HBr/Ge(111)-(2×2) adatom/rest-atom reconstruction (bare), coverage 0.60 per nm², reacted: split into Br (on Ge) and H (on Ge), 1 Br-H bond opened by ωB97M-V//r2SCAN+rVV10 (remark: the same calculation in r2SCAN+rVV10 missed its lab check; other products may be lower) -> ΔE<sub>ads</sub>, reactive, from the gas phase (exothermic < 0) -2.23 eV
O<sub>2</sub> on the GaN(10-10) surface, terminated by F on the outermost Ga and H on the outermost N, one per atom, coverage 1.01 per nm², reacted: split into NOH (with NH from the surface, unbound) and O (on Ga), 1 O-O bond opened by rev-vdW-DF2//r2SCAN+rVV10 (remark: not checked against measurements; other products may be lower) -> ΔE<sub>ads</sub>, reactive, from the gas phase (exothermic < 0) -1.16 eV